| Crystal | Symmetry | Case | Functional | Distance from the Pt atom to its nearest neighbour, N (charge -1) [Å] | Displacement of the Pt atom from the lattice site (charge -1) [Å] | Distance from the Pt atom to its nearest neighbour, N (charge -2) [Å] | Displacement of the Pt atom from the lattice site (charge -2) [Å] |
|---|---|---|---|---|---|---|---|
| YAl3N4 | Cm | Pt on Y's site, an ordered alloy | r²SCAN | 1.97 | 0.63 | 2.03 | 0.65 |